First-principles data

We ran r2SCAN meta-GGA on orthorhombic Sr2Mg2SeS3 (space group Pmm2) and found that its mean atomic volume is 24 Å3/atom.